Simulation summary

Within RPBE, W substituting for Si at the (110) twin boundary in MnP-type NiSi (1.47 solute atoms per nm²) (remark: not checked against measurements) is found to have a segregation energy from the same sort of site in bulk NiSi (negative if bound) (most stable site) of -1.32 eV.